DFT results

Calculations on Cl on a Si site at the Σ5 (210)[001] symmetric tilt grain boundary of CaF2-type NiSi2 (1 solute atom per 1.30 nm²) with r2SCAN meta-GGA (remark: not checked against measurements; the cut leaves faces that lie above the crystal's plain ones) yield a Rice-Wang change in the work of separation per solute atom (negative if embrittling) (solute at its most stable site on either fracture surface) of -2.68 eV, a change in the work of separation per area (solute at its most stable site on either fracture surface) of -0.33 J/m² and a free-surface segregation energy from a substitutional site in bulk NiSi2 (negative if bound) (solute at its most stable site on either fracture surface) of -4.70 eV.

With DFT (PBEsol), we obtain for the band of the Si-H stretch of SiH2 bonded to C and Cl (2 modes per cell) at the reacting site after the step SiH2Cl2(g) → SiH2Cl* + Cl* (at the two atoms of one dimer (bare Si and bare C)) on (001) face of silicon (2×1 structure, rest of the surface covered with H) (supercell cross-section 2.4 nm²) (remark: the product may have lower forms) a mean length of the stretching bonds of 1.505 Å.